First-principles data

- Cr3Rh4 (I4/mmm): mBEEF density of states N(E) averaged over approximately EF ± 0.2 eV 0.907 states/eV per atom
- Sb4SeTe5 (Imm2), (100) surface, 8.7 Å film: HSE06 density of states N(E) averaged over approximately EF ± 0.2 eV 0.323 states/eV per atom
- Mg4La2PtAg (Amm2), (110) surface, 9.7 Å film: HSEsol density of states N(E) averaged over approximately EF ± 0.2 eV 0.593 states/eV per atom
- La5IrGa2 (Pbam), (100) surface, 7.9 Å film: PBEsol density of states N(E) averaged over approximately EF ± 0.2 eV 1.107 states/eV per atom
- Ti2VMo2, thin film exposing the (0001) face, about 14 Å thick (on the ordered crystal's own axes): TM density of states N(E) averaged over approximately EF ± 0.2 eV 1.221 states/eV per atom
- Y3BiTe2 (C2/m): HSE06 density of states N(E) averaged over approximately EF ± 0.2 eV 0.433 states/eV per atom
- BaCu4P2 (C2/m), (110) surface, 11.4 Å film: HSE06 density of states N(E) averaged over approximately EF ± 0.2 eV 0.236 states/eV per atom
- Co3Al4 (R-3m), (0001) surface, 6.4 Å film: r²SCAN density of states N(E) averaged over approximately EF ± 0.2 eV 0.682 states/eV per atom